Compound	Theory	Spacing [Å]
Cu3Au(111) on SnO2(100) (rutile structure)	r2SCAN+rVV10	1.69
Y2SiO5(001)–RuAl(110) interface	r2SCAN+rVV10	1.78
Sr-terminated SrZrO3(010)–Nb(110) interface	r2SCAN+rVV10	2.49
MoN-terminated MoN(11−20)–Pt(001) interface	r2SCAN+rVV10	1.95
rutile-type GeO2(110)–Os(0001) interface	r2SCAN+rVV10	2.01
BeAl2O4(101)–CuPd(110) interface	r2SCAN+rVV10	1.44
ZnTiO3(0001)–Os(0001) interface	r2SCAN+rVV10	2.12
NaTaO3(120)–Ag(111) interface	r2SCAN+rVV10	2.13